formula & symmetry & system & method & result \\
\hline
Zr2NiAl8 & P4/mmm & neutral Al vacancy (site 3 of 3), 44-atom cell & hybrid DFT (HSE06) & near-Fermi-level density of states (DOS, window half-width ≈ 0.4 eV) 0.303 states/eV per atom \\
monoclinic ordered Cd$_{0.5}$Hg$_{0.5}$Te & Pm & Al on the Hg site (site 1 of 3), 1 in 6 & DFT (PBEsol) & substitution energy 0.1 eV \\